First-principles data

Compound  System  Functional  Remark  Stable defect charge at E_F − E_V = 0, with E_V that of Si0.5Ge0.5 [e]  Favored charge state under n-type-limit conditions, E_F = E_C of Si0.5Ge0.5 [e]
Si monovacancy in the vicinity of the Si0.5Ge0.5(001)/SiO2 interface with Si0.5Ge0.5 biaxially strained to the Si lattice parameter  4.9 Å into the Si0.5Ge0.5 from interface 1, at a site bonded to 2 Ge + 2 Si  DFT-HSE06  one site in one model; shallow levels aren't counted; a nearby site is lower; a lower state of another sort isn't counted; a broken-symmetry spin state  0.00  -2
V_Si near the interface of Si0.5Ge0.5 grown pseudomorphically on Si(001)  7.5 Å into the Si from interface 1, at a site bonded to 4 Si  TASK  one site in one model; shallow levels aren't counted  0.00  -2